Computed values

Compound	Space group	Theory	V/N [Å^3/atom]
Hf2ZrFeCu2Al3	Amm2	r2SCAN meta-GGA	16.1
CrMnFeGe	F-43m	r2SCAN meta-GGA	12.6
Sr6Pd3Au	P21/m	r2SCAN meta-GGA	34.0
PbGe3S4	Pm	r2SCAN+rVV10	22.1
K3LiPa3S8	R-3m	r2SCAN+rVV10	27.5
AuNb2Se6	C2/m	r2SCAN+rVV10	22.6
Sr2YMg	P4mm	r2SCAN meta-GGA	40.6
C17H16ClNO	P21	r2SCAN+rVV10	9.6
Fr3RhO3	P21/m	r2SCAN+rVV10	26.5
Y2RuAg	Fm-3m	r2SCAN meta-GGA	21.4
Y6Au2Se	P21/c	r2SCAN meta-GGA	28.0
Ca3Pt4Zn7	C2/m	r2SCAN meta-GGA	18.1